Relaxed structures from a DFT study of these cases:
- a Si dangling bond (backed by three Si, a centre of the Pb family) with added F near the interface of SiO2 on Si(001) (model 2)
- a Si dangling bond (backed by three Si, a centre of the Pb family) near the interface of SiO2 on Si(001) (model 2)

They can include metastable forms and reference structures, such as a clean host or a free molecule. Learned potentials proposed many of the starting structures, and made any amorphous part.

A periodic cell (FH5O84Si167, charge -2), relaxed in r2SCAN:
257
Lattice="12.1738 0 0 0 12.1738 0 0.0833 -0.0539 29.9199" pbc="T T T"
H 12.085 8.168 0.039
Si 9.048 6.942 0.213
Si 7.018 10.751 0.547
O 7.84 7.944 0.644
Si 4.09 5.242 0.668
Si 0.924 0.412 0.822
O 8.56 5.567 0.913
O 3.842 6.795 1.049
H 3.505 1.244 1.072
Si 10.053 3.015 1.084
Si 11.144 7.748 1.093
O 2.034 11.421 1.128
Si 4.894 1.758 1.21
Si 0.012 4.096 1.221
Si 10.903 11.643 1.25
Si 7.308 8.842 1.941
O 2.976 9.1 1.859
Si 6.129 0.054 2.215
Si 8.723 4.589 2.229
Si 1.127 2.332 2.298
Si 4.724 3.754 2.366
Si 3.53 7.654 2.41
Si 2.501 10.561 2.446
Si 9.907 1.154 2.465
Si 12.046 6.067 2.462
Si 10.979 9.656 2.456
Si 6.729 4.267 3.526
Si 5.578 8.002 3.496
Si 7.919 0.659 3.627
Si 9.019 9.185 3.614
Si 4.335 11.498 3.613
Si 2.951 2.997 3.683
Si 1.791 6.676 3.703
Si 10.257 5.461 3.81
Si 0.626 10.219 3.82
Si 11.63 1.812 3.869
Si 6.113 6.123 4.879
Si 3.67 1.161 4.976
Si 7.296 2.475 4.98
Si 2.386 4.835 5.046
Si 9.64 7.348 5.043
Si 4.929 9.71 5.007
Si 8.485 10.992 5.01
Si 0.04 12.104 5.126
Si 10.953 3.659 5.153
Si 1.21 8.43 5.167
Si 4.283 5.481 6.303
Si 1.884 0.561 6.417
Si 5.481 1.827 6.351
Si 9.098 3.027 6.423
Si 7.849 6.694 6.389
Si 11.498 7.879 6.442
Si 3.094 9.094 6.399
Si 6.698 10.357 6.397
Si 10.328 11.533 6.404
Si 0.605 4.265 6.481
Si 6.094 0.007 7.738
Si 4.873 3.66 7.717
Si 3.671 7.268 7.744
Si 9.73 1.191 7.756
Si 1.24 2.393 7.769
Si 8.494 4.869 7.757
Si 12.143 6.084 7.818
Si 7.276 8.525 7.755
Si 10.937 9.725 7.779
Si 2.473 10.918 7.774
Si 7.918 0.573 9.111
Si 11.573 1.773 9.115
Si 3.061 3.033 9.116
Si 6.68 4.247 9.124
Si 10.314 5.454 9.147
Si 1.833 6.713 9.126
Si 5.461 7.913 9.126
Si 9.104 9.112 9.117
Si 0.616 10.331 9.115
Si 4.287 11.567 9.119
Si 3.66 1.199 10.489
Si 7.282 2.382 10.461
Si 10.937 3.596 10.465
Si 2.442 4.869 10.458
Si 6.091 6.097 10.475
Si 9.724 7.309 10.489
Si 1.223 8.534 10.509
Si 4.872 9.751 10.486
Si 8.525 10.937 10.49
Si 12.186 12.129 10.514
Si 9.11 2.955 11.81
Si 0.598 4.244 11.788
Si 4.27 5.476 11.82
Si 6.698 10.359 11.845
Si 1.852 0.552 11.872
Si 5.48 1.785 11.864
Si 7.908 6.727 11.851
Si 11.541 7.934 11.855
Si 3.045 9.179 11.862
Si 10.356 11.495 11.871
Si 1.25 2.431 13.134
Si 8.499 4.82 13.088
Si 12.12 6.067 13.127
Si 3.687 7.33 13.146
Si 9.698 1.129 13.201
Si 4.903 3.651 13.181
Si 7.355 8.595 13.226
Si 10.976 9.71 13.321
Si 2.428 10.935 13.347
Si 6.032 12.117 13.266
Si 11.587 1.796 14.433
Si 1.798 6.732 14.385
Si 3.078 3.032 14.505
Si 6.74 4.267 14.53
Si 10.266 5.425 14.461
Si 5.519 7.947 14.515
Si 7.865 0.511 14.605
Si 9.146 9.15 14.715
Si 0.597 10.328 14.764
Si 4.265 11.489 14.753
Si 2.538 4.97 15.691
Si 7.397 2.443 15.849
Si 10.959 3.594 15.768
Si 6.354 6.197 15.822
Si 9.407 7.095 15.887
Si 12.131 0.134 15.99
Si 3.682 1.277 15.958
Si 1.151 8.335 15.987
Si 4.855 9.561 16.113
Si 8.49 10.978 16.161
O 7.87 6.643 16.459
Si 0.612 4.445 16.933
Si 4.217 6.021 17.024
Si 11.486 7.248 17.149
Si 10.094 0.284 17.243
Si 5.574 1.988 17.204
Si 9.346 2.598 17.178
Si 1.796 0.854 17.306
Si 3.21 8.211 17.281
Si 6.742 9.953 17.538
O 12.133 5.811 17.612
O 5.315 3.317 18.113
F 2.19 11.699 18.152
O 6.053 0.855 18.265
Si 1.463 2.948 18.498
O 9.134 3.366 18.649
O 11.328 8.004 18.579
Si 4.253 4.394 18.694
O 3.001 8.514 18.895
O 2.882 3.581 19.034
Si 6.041 11.606 19.017
O 9.971 10.167 19.147
Si 7.259 8.402 19.356
Si 10.521 11.671 19.388
O 6.259 7.105 19.493
O 8.821 7.886 19.478
Si 10.251 8.646 19.566
O 4.56 11.397 19.648
O 0.471 2.9 19.791
O 12.086 11.72 19.865
O 4.837 4.942 20.107
Si 8.905 3.206 20.243
O 7.097 11.682 20.256
O 7.905 1.973 20.525
Si 2.94 8.342 20.497
Si 5.369 6.366 20.646
H 6.989 9.196 20.579
O 9.673 0.06 20.66
O 2.35 0.08 20.856
Si 8.144 0.455 21.026
O 10.313 2.899 20.974
O 8.237 4.5 20.968
O 4.082 7.294 21.01
O 1.448 7.911 20.96
O 10.978 8.692 21.004
Si 3.661 11.293 20.975
Si 11.898 2.752 21.203
O 3.221 9.762 21.203
Si 0.767 12.125 21.189
Si 12.2 7.92 21.731
O 0.164 1.318 21.807
O 11.704 6.386 21.807
O 6.302 5.995 21.932
O 4.57 11.705 22.244
O 0.141 3.864 22.284
Si 7.334 4.79 22.295
O 0.659 10.975 22.297
H 7.958 0.328 22.475
O 6.582 3.415 22.742
Si 12.009 5.293 22.943
O 0.126 8.63 23.198
O 8.243 5.224 23.573
Si 12.224 10.21 23.563
O 1.146 5.802 23.717
Si 4.598 0.012 23.776
O 4.96 1.58 23.753
O 10.709 10.749 23.78
O 10.811 5.295 24.012
Si 6.111 2.645 24.089
O 3.138 11.926 24.427
Si 9.418 4.787 24.606
O 5.707 11.41 24.644
O 9.544 3.173 24.714
O 7.328 1.851 24.822
O 8.201 10.64 24.758
O 6.315 8.884 24.945
O 0.957 10.508 24.879
O 3.236 5.22 24.997
O 5.603 6.359 24.953
Si 9.722 11.094 25.016
O 5.493 3.751 25.08
O 9.662 0.536 25.219
Si 1.653 5.41 25.185
Si 8.832 1.914 25.436
Si 6.726 10.394 25.352
Si 4.74 5.101 25.497
Si 2.382 10.987 25.496
O 0.976 3.981 25.594
Si 6.043 7.607 25.88
O 3.305 9.712 25.874
O 9.19 5.455 26.066
O 1.288 6.626 26.194
O 10.3 10.172 26.209
O 2.917 2.485 26.553
O 7.378 7.25 26.716
O 0.457 1.56 26.802
Si 1.375 2.92 26.764
O 4.849 7.915 26.925
O 2.152 11.762 26.892
O 8.773 2.232 27.012
O 6.68 10.529 26.98
O 4.718 5.165 27.111
H 3.618 2.642 27.197
Si 8.269 6.023 27.274
Si 3.727 9.009 27.284
O 12.016 8.509 27.479
Si 1.089 7.437 27.589
Si 11.117 9.877 27.564
Si 0.896 0.238 27.672
O 7.287 4.814 27.744
O 11.995 11.217 27.824
O 2.421 8.308 27.926
O 5.415 2.918 28.07
O 1.118 3.705 28.133
O 5.519 0.302 28.238
Si 5.755 4.51 28.152
O 4.417 10.071 28.303
Si 5.843 10.873 28.363
O 9.26 0.148 28.484
Si 8.874 1.722 28.532
O 9.144 6.584 28.516
O 0.914 6.283 28.724
O 9.992 9.791 28.745
Si 5.857 1.677 29.039
O 1.257 0.75 29.163
O 7.451 1.849 29.28
Si 1.297 4.788 29.303
O 9.888 2.644 29.382
O 5.478 5.131 29.605
Si 9.379 11.095 29.587
O 2.877 4.722 29.722

A periodic cell (FH5O84Si167, charge -1, net moment 1 μB), relaxed in r2SCAN:
257
Lattice="12.1738 0 0 0 12.1738 0 0.0833 -0.0539 29.9199" pbc="T T T"
H 12.101 8.175 0.046
Si 9.055 6.947 0.208
Si 7.02 10.75 0.542
O 7.843 7.94 0.65
Si 4.096 5.245 0.665
Si 0.926 0.411 0.818
O 8.579 5.572 0.918
H 3.514 1.237 1.092
Si 10.055 3.013 1.085
O 3.849 6.797 1.05
Si 11.151 7.752 1.09
O 2.036 11.422 1.132
Si 4.9 1.759 1.212
Si 0.016 4.097 1.218
Si 10.903 11.644 1.253
Si 7.309 8.841 1.938
O 2.977 9.1 1.869
Si 6.135 0.054 2.212
Si 8.725 4.59 2.227
Si 1.127 2.334 2.297
Si 4.727 3.756 2.365
Si 3.531 7.652 2.409
Si 2.503 10.562 2.447
Si 9.911 1.153 2.472
Si 12.047 6.067 2.461
Si 10.982 9.656 2.458
Si 6.73 4.269 3.527
Si 5.579 8 3.498
Si 7.921 0.66 3.629
Si 9.021 9.186 3.615
Si 4.34 11.496 3.611
Si 2.951 3 3.679
Si 1.79 6.675 3.701
Si 10.261 5.459 3.813
Si 0.627 10.22 3.821
Si 11.636 1.812 3.871
Si 6.117 6.124 4.885
Si 3.67 1.161 4.974
Si 7.299 2.476 4.983
Si 2.385 4.836 5.046
Si 9.636 7.348 5.041
Si 4.93 9.711 5.009
Si 8.484 10.992 5.011
Si 0.041 12.104 5.125
Si 10.958 3.657 5.154
Si 1.212 8.429 5.165
Si 5.48 1.827 6.349
Si 4.283 5.479 6.303
Si 1.886 0.56 6.416
Si 9.1 3.029 6.423
Si 7.849 6.697 6.394
Si 11.496 7.882 6.435
Si 3.095 9.093 6.399
Si 6.697 10.357 6.399
Si 10.328 11.535 6.401
Si 0.608 4.266 6.481
Si 6.091 0.008 7.737
Si 4.873 3.658 7.715
Si 3.671 7.268 7.743
Si 9.73 1.19 7.757
Si 1.241 2.394 7.768
Si 8.493 4.87 7.759
Si 12.139 6.085 7.816
Si 7.273 8.525 7.759
Si 10.934 9.724 7.778
Si 2.474 10.917 7.772
Si 7.916 0.576 9.11
Si 11.575 1.773 9.115
Si 3.06 3.033 9.114
Si 6.679 4.246 9.123
Si 10.312 5.455 9.149
Si 1.829 6.712 9.122
Si 5.459 7.913 9.127
Si 9.103 9.113 9.118
Si 0.615 10.329 9.113
Si 4.287 11.566 9.119
Si 3.66 1.198 10.49
Si 7.281 2.384 10.461
Si 10.936 3.595 10.462
Si 2.438 4.87 10.456
Si 6.09 6.096 10.475
Si 9.721 7.31 10.487
Si 1.22 8.532 10.507
Si 4.868 9.751 10.488
Si 8.522 10.938 10.488
Si 12.186 12.128 10.511
Si 9.109 2.956 11.809
Si 0.596 4.245 11.786
Si 4.266 5.477 11.819
Si 7.905 6.726 11.85
Si 6.695 10.359 11.843
Si 1.852 0.555 11.872
Si 5.479 1.785 11.865
Si 11.539 7.933 11.852
Si 3.041 9.18 11.864
Si 10.355 11.495 11.869
Si 1.246 2.433 13.132
Si 8.496 4.82 13.088
Si 12.118 6.066 13.127
Si 3.682 7.33 13.145
Si 9.698 1.128 13.202
Si 4.899 3.651 13.178
Si 7.351 8.594 13.224
Si 10.973 9.71 13.321
Si 2.424 10.935 13.348
Si 6.03 12.118 13.263
Si 11.586 1.795 14.433
Si 1.793 6.734 14.383
Si 3.073 3.033 14.5
Si 6.737 4.265 14.527
Si 10.265 5.425 14.461
Si 5.515 7.951 14.513
Si 7.864 0.51 14.602
Si 9.138 9.153 14.714
Si 4.264 11.491 14.749
Si 0.591 10.329 14.764
Si 2.538 4.974 15.688
Si 7.397 2.442 15.848
Si 10.961 3.594 15.767
Si 6.349 6.196 15.819
Si 9.401 7.097 15.884
Si 12.125 0.135 15.99
Si 3.679 1.279 15.955
Si 1.145 8.335 15.988
Si 4.852 9.562 16.115
Si 8.485 10.978 16.162
O 7.864 6.642 16.449
Si 0.613 4.446 16.936
Si 4.215 6.023 17.027
Si 10.092 0.281 17.246
Si 5.573 1.988 17.203
Si 9.347 2.601 17.18
Si 11.484 7.247 17.151
Si 1.794 0.852 17.306
Si 3.205 8.216 17.287
Si 6.739 9.953 17.542
O 12.13 5.81 17.609
O 5.318 3.325 18.1
F 2.186 11.691 18.138
O 6.047 0.852 18.259
Si 1.462 2.946 18.504
O 9.134 3.371 18.644
O 11.325 8.007 18.575
Si 4.254 4.392 18.696
O 3.001 8.513 18.897
O 2.885 3.575 19.028
Si 6.035 11.608 19.02
O 9.963 10.164 19.146
Si 7.257 8.398 19.359
Si 10.515 11.666 19.396
O 6.252 7.106 19.492
O 8.818 7.881 19.469
Si 10.247 8.645 19.568
O 4.554 11.396 19.645
O 0.471 2.9 19.791
O 12.082 11.717 19.863
O 4.838 4.94 20.105
Si 8.903 3.208 20.241
O 7.093 11.684 20.254
O 7.903 1.972 20.511
Si 2.938 8.342 20.503
H 6.994 9.199 20.578
O 9.667 0.058 20.663
Si 5.367 6.364 20.651
O 2.346 0.077 20.848
Si 8.138 0.459 21.027
O 10.312 2.896 20.967
O 8.236 4.5 20.967
O 4.077 7.289 21.009
O 1.443 7.914 20.956
O 10.973 8.688 21.003
Si 3.659 11.293 20.977
Si 11.896 2.75 21.204
O 3.224 9.76 21.204
Si 0.765 12.121 21.19
Si 12.197 7.919 21.733
O 0.161 1.315 21.804
O 11.705 6.384 21.805
O 6.302 5.994 21.932
O 4.568 11.711 22.241
O 0.138 3.863 22.283
Si 7.336 4.789 22.297
O 0.659 10.973 22.297
H 7.948 0.338 22.476
O 6.586 3.414 22.743
Si 12.01 5.293 22.944
O 0.123 8.629 23.198
O 8.246 5.226 23.572
Si 12.224 10.209 23.565
O 1.15 5.799 23.715
Si 4.597 0.015 23.776
O 4.96 1.582 23.754
O 10.71 10.75 23.783
O 10.814 5.296 24.013
Si 6.113 2.645 24.09
O 3.138 11.925 24.426
Si 9.421 4.789 24.606
O 5.707 11.411 24.642
O 9.545 3.174 24.716
O 7.329 1.85 24.824
O 8.202 10.643 24.761
O 6.317 8.886 24.948
O 0.959 10.505 24.88
O 3.238 5.219 25.001
O 5.606 6.359 24.953
Si 9.724 11.096 25.018
O 5.496 3.751 25.082
O 9.665 0.538 25.224
Si 1.654 5.408 25.184
Si 8.833 1.915 25.436
Si 6.726 10.396 25.351
Si 4.743 5.102 25.497
Si 2.384 10.985 25.496
O 0.976 3.98 25.596
Si 6.045 7.608 25.88
O 3.308 9.712 25.876
O 9.194 5.458 26.065
O 1.288 6.624 26.195
O 10.302 10.176 26.213
O 2.917 2.474 26.552
O 7.379 7.252 26.719
O 0.455 1.559 26.806
Si 1.377 2.917 26.761
O 4.852 7.913 26.927
O 2.152 11.759 26.892
O 8.771 2.234 27.015
O 6.68 10.533 26.981
O 4.722 5.165 27.112
H 3.621 2.647 27.187
Si 8.273 6.025 27.272
Si 3.728 9.006 27.283
O 12.017 8.507 27.484
Si 1.091 7.436 27.587
Si 11.121 9.877 27.564
Si 0.897 0.236 27.67
O 7.295 4.816 27.75
O 11.998 11.215 27.835
O 2.423 8.306 27.927
O 5.423 2.919 28.072
O 1.128 3.701 28.134
O 5.514 0.299 28.248
Si 5.761 4.511 28.15
O 4.417 10.066 28.308
Si 5.839 10.871 28.359
O 9.268 0.151 28.486
Si 8.874 1.723 28.531
O 9.148 6.588 28.516
O 0.916 6.283 28.727
O 9.997 9.789 28.75
Si 5.859 1.678 29.038
O 1.26 0.75 29.164
O 7.453 1.838 29.287
Si 1.302 4.789 29.298
O 9.883 2.645 29.389
O 5.484 5.129 29.607
Si 9.384 11.095 29.582
O 2.878 4.72 29.733

A periodic cell (FH5O84Si167), relaxed in r2SCAN:
257
Lattice="12.1738 0 0 0 12.1738 0 0.0833 -0.0539 29.9199" pbc="T T T"
H 12.118 8.183 0.053
Si 9.063 6.952 0.202
Si 7.022 10.749 0.538
Si 4.101 5.248 0.662
O 7.845 7.935 0.656
Si 0.928 0.411 0.815
O 8.599 5.577 0.922
H 3.521 1.232 1.114
Si 10.056 3.01 1.087
O 3.855 6.799 1.052
Si 11.158 7.757 1.086
O 2.038 11.424 1.137
Si 4.906 1.761 1.215
Si 0.019 4.098 1.215
Si 10.903 11.645 1.254
Si 7.31 8.842 1.935
O 2.978 9.1 1.88
Si 6.141 0.054 2.209
Si 8.727 4.592 2.226
Si 1.127 2.336 2.295
Si 4.73 3.759 2.366
Si 3.533 7.65 2.408
Si 2.506 10.565 2.449
Si 9.914 1.151 2.478
Si 12.047 6.069 2.459
Si 10.986 9.656 2.46
Si 6.732 4.272 3.529
Si 5.58 7.999 3.5
Si 7.923 0.661 3.632
Si 9.025 9.187 3.616
Si 4.346 11.496 3.61
Si 2.951 3.005 3.677
Si 1.789 6.675 3.699
Si 10.266 5.458 3.816
Si 0.629 10.222 3.823
Si 11.64 1.812 3.872
Si 6.121 6.125 4.891
Si 3.671 1.162 4.972
Si 7.301 2.477 4.986
Si 2.384 4.837 5.047
Si 9.631 7.348 5.04
Si 4.931 9.712 5.011
Si 8.484 10.992 5.013
Si 0.042 12.105 5.125
Si 10.964 3.655 5.154
Si 1.214 8.429 5.163
Si 5.48 1.827 6.347
Si 4.283 5.477 6.305
Si 1.888 0.56 6.415
Si 9.104 3.032 6.423
Si 7.848 6.701 6.4
Si 11.493 7.885 6.428
Si 3.096 9.091 6.399
Si 6.696 10.356 6.401
Si 10.328 11.537 6.399
Si 0.61 4.268 6.482
Si 6.088 0.008 7.735
Si 4.873 3.656 7.713
Si 3.672 7.269 7.742
Si 9.73 1.19 7.759
Si 1.243 2.395 7.768
Si 8.491 4.87 7.761
Si 12.134 6.086 7.814
Si 7.271 8.527 7.765
Si 10.93 9.725 7.777
Si 2.477 10.917 7.772
Si 7.913 0.58 9.109
Si 11.577 1.773 9.115
Si 3.06 3.033 9.114
Si 6.679 4.247 9.123
Si 1.825 6.711 9.118
Si 5.456 7.913 9.13
Si 9.101 9.115 9.12
Si 0.614 10.328 9.11
Si 4.286 11.567 9.119
Si 10.311 5.457 9.15
Si 3.66 1.198 10.491
Si 7.279 2.386 10.462
Si 10.936 3.594 10.46
Si 2.434 4.871 10.454
Si 6.09 6.095 10.476
Si 9.718 7.312 10.486
Si 1.218 8.531 10.504
Si 4.864 9.752 10.491
Si 8.519 10.94 10.487
Si 12.187 12.128 10.507
Si 9.108 2.957 11.809
Si 0.594 4.246 11.784
Si 4.263 5.479 11.817
Si 7.903 6.726 11.85
Si 11.536 7.932 11.849
Si 6.692 10.36 11.843
Si 1.851 0.557 11.872
Si 5.477 1.786 11.866
Si 3.037 9.18 11.866
Si 10.355 11.495 11.868
Si 1.242 2.434 13.131
Si 8.493 4.821 13.088
Si 12.116 6.066 13.127
Si 3.679 7.331 13.144
Si 9.698 1.129 13.203
Si 4.896 3.652 13.175
Si 7.347 8.593 13.224
Si 10.97 9.711 13.321
Si 6.029 12.12 13.261
Si 2.421 10.937 13.351
Si 11.585 1.795 14.434
Si 1.79 6.735 14.382
Si 3.069 3.034 14.496
Si 6.734 4.264 14.524
Si 10.264 5.424 14.461
Si 5.511 7.953 14.512
Si 7.863 0.51 14.599
Si 9.132 9.156 14.713
Si 4.264 11.492 14.746
Si 0.587 10.33 14.765
Si 2.538 4.976 15.686
Si 7.397 2.443 15.845
Si 10.962 3.594 15.765
Si 6.346 6.195 15.816
Si 9.398 7.1 15.881
Si 12.12 0.136 15.992
Si 3.676 1.28 15.953
Si 1.143 8.335 15.986
Si 4.851 9.563 16.116
Si 8.48 10.979 16.163
O 7.861 6.642 16.439
Si 0.614 4.444 16.937
Si 4.214 6.024 17.028
Si 10.09 0.278 17.25
Si 5.573 1.99 17.201
Si 9.345 2.603 17.181
Si 11.483 7.247 17.152
Si 1.793 0.848 17.307
Si 3.202 8.219 17.29
Si 6.736 9.952 17.546
O 12.128 5.809 17.603
O 5.322 3.331 18.089
F 2.182 11.679 18.123
O 6.046 0.849 18.247
Si 1.463 2.942 18.509
O 9.131 3.375 18.639
O 11.326 8.012 18.57
Si 4.257 4.391 18.697
O 3.002 8.512 18.896
O 2.889 3.57 19.02
Si 6.031 11.61 19.021
O 9.957 10.162 19.143
Si 7.26 8.392 19.361
Si 10.51 11.662 19.403
O 6.249 7.106 19.491
O 8.82 7.874 19.455
Si 10.245 8.643 19.566
O 4.548 11.402 19.639
O 0.472 2.899 19.792
O 12.078 11.717 19.86
O 4.84 4.94 20.102
Si 8.901 3.21 20.239
O 7.09 11.685 20.251
O 7.901 1.972 20.498
Si 2.937 8.342 20.505
H 7.005 9.199 20.576
O 9.661 0.055 20.666
Si 5.366 6.364 20.654
O 2.341 0.075 20.84
Si 8.132 0.462 21.028
O 10.311 2.892 20.957
O 8.236 4.5 20.965
O 4.074 7.287 21.007
O 1.441 7.919 20.952
O 10.971 8.685 21
Si 3.656 11.295 20.976
Si 11.894 2.748 21.206
O 3.228 9.761 21.201
Si 0.762 12.119 21.189
Si 12.196 7.918 21.733
O 0.157 1.313 21.801
O 11.708 6.382 21.803
O 6.303 5.994 21.932
O 4.566 11.717 22.238
O 0.134 3.861 22.282
Si 7.337 4.789 22.298
O 0.656 10.968 22.293
H 7.938 0.348 22.475
O 6.587 3.414 22.743
Si 12.011 5.293 22.944
O 0.121 8.627 23.197
O 8.249 5.227 23.571
Si 12.223 10.208 23.566
O 1.153 5.796 23.714
Si 4.597 0.017 23.775
O 4.96 1.584 23.755
O 10.711 10.75 23.785
O 10.817 5.298 24.014
Si 6.114 2.645 24.091
O 3.139 11.924 24.425
Si 9.424 4.79 24.606
O 5.707 11.411 24.64
O 9.546 3.176 24.72
O 7.331 1.85 24.824
O 8.204 10.645 24.766
O 6.317 8.887 24.95
O 0.959 10.503 24.88
O 3.238 5.213 25.008
O 5.606 6.36 24.954
Si 9.725 11.098 25.021
O 5.5 3.751 25.085
O 9.667 0.54 25.229
Si 1.654 5.405 25.184
Si 6.726 10.398 25.349
Si 8.834 1.917 25.436
Si 4.745 5.101 25.497
Si 2.385 10.985 25.494
O 0.973 3.979 25.598
Si 6.045 7.608 25.881
O 3.31 9.712 25.878
O 9.196 5.46 26.065
O 1.286 6.62 26.196
O 10.304 10.18 26.219
O 2.912 2.461 26.55
O 7.378 7.253 26.723
O 0.45 1.557 26.811
Si 1.375 2.913 26.759
O 4.853 7.912 26.93
O 2.151 11.758 26.892
O 8.768 2.235 27.017
O 6.676 10.537 26.982
O 4.726 5.164 27.115
H 3.62 2.645 27.177
Si 8.275 6.027 27.269
Si 3.727 9.003 27.283
O 12.016 8.503 27.49
Si 1.091 7.434 27.585
Si 11.125 9.875 27.565
Si 0.898 0.234 27.67
O 7.302 4.817 27.757
O 12.001 11.212 27.848
O 2.422 8.303 27.929
O 5.429 2.919 28.076
O 1.135 3.697 28.137
Si 5.767 4.512 28.149
O 5.506 0.297 28.261
O 4.414 10.061 28.314
Si 5.832 10.869 28.355
O 9.276 0.152 28.489
Si 8.873 1.722 28.53
O 9.152 6.591 28.515
O 0.918 6.282 28.731
O 10 9.786 28.755
Si 5.862 1.677 29.039
O 1.263 0.75 29.166
O 7.455 1.825 29.295
Si 1.306 4.789 29.293
O 9.877 2.647 29.395
O 5.488 5.126 29.609
Si 9.387 11.094 29.577
O 2.878 4.717 29.744
